Calculated properties

compound & space group & case & functional & remark & result \\
\hline
the reaction (CH3)3CNH2* → CH3C(CH3)CH3* + NH2* on N/Ti-terminated TiN(100) & - & - & harmonic transition-state theory on RPBE//rev-vdW-DF2 & - & log10 k_fwd (s⁻¹) at 200 °C -2.0; log10 k_fwd (s⁻¹) at 300 °C 0.9; log10 k_fwd (s⁻¹) at 400 °C 3.0; base-10 logarithm of the per-site reverse rate constant in s⁻¹ at 300 °C and unit coverages 3.0; base-10 logarithm of the reactive sticking coefficient at 300 °C -16.0 \\
Ni(100) surface carrying 8.3 adsorbed sulfur atoms per nm², with no termination before adsorption & - & 0.96 nm² surface cell & r2SCAN+rVV10 & - & initial-state mean Bader charge of the surface nickel atoms that go on to bond 2 added S -0.01 e; mean Bader charge of surface Ni bonded to 2 added S, after modification 0.23 e; mean Ni–Ni back-bond length before modification, for back bonds that stay intact, surface Ni bonded to 2 of the added S 2.428 Å; average length of the unbroken Ni–Ni back bonds after surface modification, for surface Ni atoms with 2 added S attached 2.465 Å \\
gaseous FeCpH(CO)2 & - & name: dicarbonyl(cyclopentadienyl)hydridoiron & ωB97M-V//ωB97X-D3(BJ) & not checked against measurements; the double hybrid and the other functionals disagree & adiabatic EA 0.13 eV \\
reaction Mo(PhEt)2(g) + 8 N2H4(g) → Mo(s) + 16 HCN(g) + 18 H2(g) & - & PhEt: ethylbenzene & r2SCAN+rVV10//rev-vdW-DF2 & this method missed its lab check, putting depositions too far uphill & ΔE_rxn (electronic) 22.49 eV; thermodynamic driving force as ΔG of reaction at 200 °C, each gas at 1 bar 0.52 eV; thermodynamic driving force as ΔG of reaction at 300 °C, each gas at 1 bar -3.02 eV; thermodynamic driving force as ΔG of reaction at 400 °C, each gas at 1 bar -6.61 eV \\
dissociative electron attachment to gas-phase BCl2(NCO) yielding Cl⁻ and BCl(NCO) & - & - & B2GP-PLYP-D3(BJ)//ωB97X-D3(BJ) & not checked against measurements & thermodynamic threshold energy at 0 K 1.50 eV \\
hydrogen interstitial defect in a-In-Zn-O, In/Zn = 1/1 & - & 162-atom supercell, sample 5, EF at the CBM, referenced to ½H2 & DD-PBE0 & a learned potential made the glass; the activation energy is too high, to judge by measurements & combined formation (lowest) and long-range migration energy, E_f + Eb, in the +1 charge state 0.16 eV \\
Ruddlesden-Popper Sr4Ti3O10 & - & (001) film at -0.5% biaxial strain, space group Cmce, the ideal Ruddlesden-Popper cell's axes a ≤ b, single domain at 0 K and fixed strain & PBEsol & the same calculation in r2SCAN+rVV10 missed its lab check & smallest eigenvalue of the static dielectric tensor 42.5; intermediate principal static dielectric constant 244; maximum principal static relative permittivity 268 \\
O vacancy in amorphous In–Ga–O with a cation ratio In:Ga of 1:2 & - & mean across samples & DD-PBE0 + transition-state theory with r2SCAN prefactors & a learned potential made the glass; not checked against measurements & log10 of the defect diffusion coefficient in cm²/s for charge state +2 at 100 °C -21.6; log10 of the defect diffusion coefficient in cm²/s for charge state +2 at 200 °C -17.2; log10 of the defect diffusion coefficient in cm²/s for charge state +2 at 300 °C -14.3; log10 of the defect diffusion coefficient in cm²/s for charge state +2 at 400 °C -12.4 \\
perovskite BaTiO3:Hf (5 Hf_Ti per 8 f.u.) & - & one quasi-random cell, stress-free, space group Amm2, pseudocubic axes a ≤ b ≤ c & PBEsol & not checked against measurements; its symmetry isn't settled & unit-cell dimension a 4.073 Å; cell length b 4.117 Å; c lattice parameter 4.117 Å; formula-unit volume 69.04 Å³; ⟨B–X–B⟩ angle (B = octahedral cation, X = bridging anion) 176.4 °; maximum deviation of the cell angles from 90° 0.1 ° \\
the gas-phase reaction Ru(EtCp)Et(CO)2 + NH3 → Ru(EtCp)(NH2)(CO)2 + C2H6 & - & - & ωB97M-V//PBE0-D3(BJ) & not checked against measurements; the barrier from the reactants' complex may be much higher & single-step enthalpy of the transition state relative to separated reactants at 298 K 249.3 kJ/mol; single-step activation free energy from separated reactants at 298 K and 1 bar 291 kJ/mol; single-step activation free energy from separated reactants at 500 K and 1 bar 321 kJ/mol; single-step activation free energy from separated reactants at 700 K and 1 bar 349 kJ/mol \\
the gas-phase reaction Pb(NEt2)2 → Pb(NHEt)(NEt2) + C2H4 & - & - & PBE0-D3(BJ) & not checked against measurements & single-step barrier height in enthalpy at 298 K 228.4 kJ/mol; single-step entropy of activation, ΔS‡, at 298 K and 1 bar -6 J/(mol K) \\
diamond cubic silicon & Fd-3m & substitutional Cd impurity (CdSi), charge +1, spin 3/2, about Td symmetry, nucleus: Si with 4 Si at 2.35 to 2.36 Å, 5.97 Å from the atom with the most spin, mean of 12 alike & r2SCAN on HSE06 geometries & the isotropic part lacks core polarization & Si-29 contact hyperfine constant -5.62 MHz; ²⁹Si dipolar hyperfine coupling T (A∥ = a_iso + 2T) -1.65 MHz \\
7 at.% F-doped silica glass (SiOF) modeled as Si36F8O68 & - & reaction Si-O + H2O → Si-OH + H-O of one molecule with one Si-O bond, single site selected for low ETS, d(Si–O) = 1.62 Å, θ(Si–O–Si) = 135°, attacked Si bonded to 1 F + 3 O, leaving O to 2 Si & rev-vdW-DF2 on r2SCAN+rVV10 geometries & barely checked against measurements; the glass is a bond-switching model; probably about 0.2 eV too low, to judge by coupled cluster on molecules & barrier height ΔE‡ relative to the infinitely separated molecule and glass 0.66 eV; barrier to reaction from the molecule's energetically most favourable state beside the bond 0.99 eV \\
gas-phase dissociative electron attachment e⁻ + CH2Ph → C7H6 (SMILES [CH]c1ccccc1) + H⁻ & - & parent molecule: benzyl radical & ωB97M-V//ωB97X-D3(BJ) & not checked against measurements; a ground state's spin is unsure & thermodynamic threshold energy at 0 K 3.95 eV \\
interstitial-type O defect near the boundary of non-crystalline HfO2 on non-crystalline InGaZnO4 & - & 1.8 Å into the amorphous HfO2 from interface 1, bonded to 3 Hf at charge +2, bonded to 1 Ga + 2 Hf + 1 In at charge -2 & HSE06 & one site in one model; a metastable level; the defect moves or rebonds away from this site; not converged with the cell's size; this method missed its lab check; includes rebonding & mass-weighted atomic displacement on charge capture or emission, ΔQ (+2/+1) 16.4 amu^½ Å \\
P42/nmc tetragonal HfO2:(Ta,N), Ta on 3.12% of cation sites, N on 1.56% of anion sites & - & fully relaxed Hf31TaO63N supercell, one special quasi-random structure & r2SCAN+rVV10 & the tetragonal cell is distorted, and is tetragonal only on average & effective coordination number of Ta 4.9; average bond distance of Ta to its bonded neighbors 1.971 Å; effective coordination number of Hf 6.5; average bond distance of Hf to its bonded neighbors 2.128 Å; effective coordination number of O 3.3; average bond distance of O to its bonded neighbors 2.125 Å \\
amorphous 2:1:1 indium-gallium-zinc oxide & - & O atom (bonded to 3 In and 1 Zn; to 2 In and 2 Zn without the defect; 2.60 Å from the defect) at interstitial H (charge +1; as a hydroxyl; nearest metals Zn at 2.4 Å, In at 2.6 Å, Zn at 2.6 Å, Ga at 2.7 Å and In at 2.8 Å) & HSE06 on r2SCAN geometries & such values missed their lab check; a learned potential made the glass; includes a lasting rearrangement of the glass; the sign means little, as η is near 1 & C_Q (e²qQ/h) of ¹⁷O -2.97 MHz \\
Gd-Ta co-doped Pbcn Hf0.5Zr0.5O2 (6.25 cat.% Gd, 6.25 cat.% Ta) & - & fully relaxed Hf14Zr14Gd2Ta2O64 supercell, one special quasi-random structure & HSE06 on r2SCAN+rVV10 geometries & not checked against measurements; 4f levels left out & theoretical energy band gap (counting any defect levels) 5.8 eV \\
amorphous 4:2:3 indium-gallium-zinc oxide & - & In atom (bonded to 5 O; to 6 O without the defect; 2.49 Å from the defect) at an O vacancy (charge 0; the missing O was bonded to 2 In, 1 Ga and 1 Zn; nearest metals In at 1.7 Å, Zn at 1.9 Å, In at 2.5 Å, Ga at 2.6 Å and Zn at 3.5 Å) & HSE06 on r2SCAN geometries & such values missed their lab check, which had only other elements; a learned potential made the glass; it may ionize in a larger cell & C_Q (e²qQ/h) of ¹¹⁵In -224 MHz \\
gas-phase dissociative ionization e⁻ + GaF3(py) → GaF2(py)⁺ + F + 2 e⁻ & - & py: pyridine & r2SCAN-D4//ωB97X-D3(BJ) & not checked against measurements & thermodynamic threshold energy at 0 K 12.06 eV \\
bilayer of α-In2Se3 (fourfold side down) with its upper layer shifted 5/12 of the cell's long diagonal from AbBcA AcCbA stacking & - & sites lettered from the bottom, anions in capitals, AbBcA BaAcB is at 1/3 & r2SCAN+rVV10 & not checked against measurements; rough, as the gap is nearly or fully closed; a layer's own planes slip at some shifts, so it may keep its form only by symmetry & energy relative to AbBcA BaAcB stacking 10.11 meV per unit cell; distance from the top atomic plane of the lower layer to the bottom atomic plane of the upper layer 3.161 Å; dipole potential step (upper vacuum relative to lower vacuum) -2490.7 mV \\
an O vacancy with 2 N in place of 2 O beside it near the interface of amorphous SiO2 on amorphous InGaZnO4 (model 2) & - & 2.3 Å into the amorphous InGaZnO4 from interface 1 & HISS & one site in one model; the glass itself may hold the carrier; a nearby site is lower; a lower state of another sort isn't counted; the defect moves or rebonds away from this site; includes a wider rearrangement of the stack; an unsure charge correction; its depth differs with its charge; the same calculation in HSE06 missed its lab check & (+4/0) charge transition level above the VBM of amorphous InGaZnO4 2.68 eV \\
single gas-phase pair of neutral Ti and Ga atoms & - & lowest state found, φ defined by V(r) = (Z_1Z_2e²/4πε_0r)φ(r) & scalar-relativistic r2SCAN & not checked against measurements & screening function of the repulsive pair potential at 0.6 Å 0.0386; screening function of the repulsive pair potential at 0.7 Å 0.0262; screening function of the repulsive pair potential at 0.8 Å 0.0187 \\
cleavage of the Si-N bond in Si(NHSiH3)2(NH2)-NHSiH3 (a Si3N4 model cluster) by aqueous F⁻ & - & plus 3 explicit H2O, etchant conc. 1 M, proceeding associatively & LC-ωPBE-D3(BJ)/SMD//B3LYP-D4 & this method missed its lab check; ωB97M-V's Si-N barriers are far below those from measured etch rates & Gibbs energy of activation at 25 °C taken as the largest increase from the reactants or any preceding minimum 89.1 kJ/mol; decadic logarithm of the Eyring–Polanyi rate per bond in s⁻¹ at 25 °C with etchant at 1 mol dm⁻³ -2.8 \\
aqueous cleavage of the In-O bond of In(OH)2(H2O)-OZn(OH)(H2O)2 (a cluster model of an oxide of In, Ga, Zn or Sn, such as IGZO or ITO) by water & - & hydrolytic cleavage in neat water with 3 additional explicit waters & r2SCAN-D4/SMD//B3LYP-D4 & this method missed its lab check; the change with temperature is unreliable; the metal has fewer neighbors than in many solids, so may react far more easily than its film; the metal may hold too few waters; ωB97M-V's barriers on metals are below measured ones; forms with a further bridge, which can be much lower, were left out & log10 of the reaction rate per bond in 1/s from the Eyring equation for pure water at 80 °C 6.6; log10 of the reaction rate per bond in 1/s from the Eyring equation for pure water at 160 °C 7.7 \\
clean (001) surface of C54-type TiSi2 & - & reaction [C4H7O]* + Ru(tmm)(CO)3 → [C4H7O]Ru(tmm)(CO)2* + CO (Ru(tmm)(CO)3 = tricarbonyl(trimethylenemethane)ruthenium) at a full inhibitor layer of butanal (bound by butanal → C4H7O* + H*; 3.8 per nm²), less one molecule per cell,, cell footprint 1.57 nm², gas pressure set to 10 Pa & transition-state theory on rev-vdW-DF2//r2SCAN+rVV10 & not checked against measurements; a spectator ligand has slipped on or left its metal; the slab has a lower form; with estimated vibrations & Ea(from adsorbed state, 250 °C) in the Arrhenius rate law 1.79 eV; log10 k_fwd (k_fwd in s⁻¹, adsorbed reactant) at 250 °C -5.8; common logarithm of the rate coefficient for the reverse process (per second) at 250 °C 12.2; Ea for desorption of the gaseous product (Arrhenius, 250 °C) 0.31 eV; log10[k_des(product) (s⁻¹)] at 250 °C 12.7; log10 of the reactive sticking coefficient at 250 °C -17.8 \\
wurtzite aluminum nitride & - & As at an interstitial site (As_i), in the lowest-energy configuration along its migration path & HSE06 & a rival form or path lies close; not checked against measurements & relaxation volume of the defect with charge -1, electron chemical potential at the VBM 23.7 Å³; Ω_rel for q = -1 with EF at the conduction-band minimum 16.7 Å³ \\
Ta adatom on free-standing 1L 1H-MoS2 with a V_Mo + 3V_S defect complex of adjacent sites, cut from the upper face & - & - & HSE06+rVV10 on r2SCAN+rVV10 geometries & the same calculation in r2SCAN+rVV10 missed its lab check & depth of the deepest binding site below the free-atom energy (positive if bound) 10.02 eV; most favourable site energy, adatom on the perfect sheet taken as zero -7.10 eV \\
4-layer stack of H-MoTe2 in AbA BcB CaC AbA stacking & - & stacking listed bottom to top, anions in uppercase & r2SCAN+rVV10 & not checked against measurements & binding energy per interface between layers 21.58 meV/Å^2; dipole potential step (upper vacuum relative to lower vacuum) -157.6 mV; vertical 2D polarization (up is positive) -1.395 pC/m \\
gaseous Mo(NH2O)(OH)I2 & - & - & ωB97M-V//ωB97X-D3(BJ) & the singlet is spin-contaminated, so the true gap may be twice this & spin-state splitting (singlet minus triplet) 34.2 kJ/mol \\
gas-phase reaction POF⁻ → PO + F⁻ & - & - & ωB97M-V//ωB97X-D3(BJ) & not checked against measurements & 0 K dissociation energy 3.02 eV \\
gas-phase EI fragmentation ScCl2Br + e⁻ → [ScClBr]⁺ + Cl + 2e⁻ & - & - & PBE0-D3(BJ)//ωB97X-D3(BJ) & not checked against measurements & thermodynamic threshold energy at 0 K 12.16 eV \\